{"formula": "Ta2C", "sg": "P-3m1", "case": "copper-for-tantalum substitution", "xc": "r2SCAN", "magnetic moment of Cu [μB]": 0.0, "relaxation volume [Å³]": -2.7, "shortest Cu-C distance [Å]": 2.32, "shortest Cu-Ta distance [Å]": 2.91}
{"formula": "Ti5Si3", "sg": "P63/mcm", "case": "copper interstitial", "xc": "r2SCAN", "magnetic moment of Cu [μB]": 0.0, "relaxation volume [Å³]": 12.2, "shortest Cu-Ti distance [Å]": 2.38, "shortest Cu-Si distance [Å]": 2.98}
{"formula": "Ta2AlC", "sg": "P63/mmc", "case": "copper-for-carbon substitution", "xc": "r2SCAN", "magnetic moment of Cu [μB]": 0.0, "relaxation volume [Å³]": 12.2, "shortest Cu-Ta distance [Å]": 2.34}
{"formula": "Ti2AlC", "sg": "P63/mmc", "case": "Cu migration by the vacancy mechanism, on Al's site, paired with a vacancy of Al", "xc": "r2SCAN", "magnetic moment of Cu (at the transition state) [μB]": 0.0, "relaxation volume (at the transition state) [Å³]": -0.2, "shortest Cu-Ti distance (at the transition state) [Å]": 2.81, "shortest Cu-Al distance (at the transition state) [Å]": 2.82}